According to PBEsol, rocksalt lead monoselenide (Fm-3m) has a computed minimum vertical band gap of 0.165 eV. In the lab, it shows a smallest direct gap of 0.29 eV (rocksalt, 300 K).

According to PBE+D3(BJ), trigonal In$_{4}$Te$_{2}$SeS (P3m1) has a ΔE$_{f}$ of -0.4 eV per atom.

At the MS2 level, PtAu (P-6m2) (-0.5% uniaxial strain along [0001]) shows a volume per atom of 16 Å3/atom.

At the PBE+U level, KCoAsO4 (R-3) shows a volume per atom of 16 Å3/atom.

At the rVV10 level, Ge2Ga2O5 (P-3m1) shows a computed minimum vertical band gap of 0.800 eV.

At the PBEsol level, CuPt-ordered InGaSb$_{2}$ (under biaxial strain of -2% in the (0001) plane) shows a volume per atom of 31 Å3/atom.

At the PW91 level, Ta2CrC2 (R-3m) shows a N(E$_{F}$) of 0.534 states/eV per atom, a spin polarization near E$_{F}$ of 57.88 % and a maximum site-projected spin moment of 1.448 μ_B.

According to PET-OMat-S (machine-learned potential), orthorhombic TaNbCN (Pmm2) (under biaxial strain of +2.4% in the (010) plane) (remark: without LO-TO splitting) has a top zone-centre optical mode of 585 cm-1.